compound & space group & case & theory & result \\
\hline
LuV18Te23Se10S3 & Pm, monoclinic & - & r²SCAN & density 5.98 g/cm³; energy above competing phases 112 meV/atom; cohesive energy 3.85 eV/atom; states at Fermi level 0.37 per eV per atom \\
ZrPd6Sn & Fm-3m, cubic & - & r²SCAN & density 11.01 g/cm³; energy above competing phases 38 meV/atom; cohesive energy 4.82 eV/atom; states at Fermi level 0.21 per eV per atom \\
Li4TiSe4 & Pnma, orthorhombic & - & r2SCAN+rVV10 & density 3.32 g/cm³; energy above competing phases 29 meV/atom; cohesive energy 3.82 eV/atom \\
NiGa16TiSn6O40 & P1, triclinic & - & r2SCANh & density 5.76 g/cm³; energy above competing phases 102 meV/atom \\
Ca3GeSe2S2 & Cc, monoclinic & - & r2SCAN+rVV10 & density 3.55 g/cm³; cohesive energy 4.63 eV/atom \\
Nb2Pb2C & P-3m1, trigonal & - & r²SCAN & density 9.86 g/cm³; cohesive energy 5.47 eV/atom; states at Fermi level 0.527 per eV per atom \\
HgBe2Te3 & I-4m2, tetragonal & - & r2SCAN+rVV10 & density 6.38 g/cm³; energy above competing phases 48 meV/atom; cohesive energy 2.98 eV/atom \\
V3WRe3Os2Al & I4/mmm, tetragonal & - & r²SCAN & density 15.41 g/cm³; cohesive energy 6.80 eV/atom; states at Fermi level 0.386 per eV per atom \\
RbNa2VO4 & I-42m, tetragonal & - & r²SCAN & density 3.27 g/cm³; cohesive energy 4.72 eV/atom \\
PrFeSi & P4/nmm, tetragonal & ISPIN = 1 & r²SCAN & density 6.37 g/cm³; states at Fermi level 0.927 per eV per atom \\
CaBi2O6 & Pnma & - & r²SCAN & density 7.38 g/cm³; energy above competing phases 16 meV/atom; cohesive energy 4.12 eV/atom \\
Li3Sr2CuSi2O8 & P2, monoclinic & - & r²SCAN & density 4.07 g/cm³; energy above competing phases 48 meV/atom; cohesive energy 5.45 eV/atom \\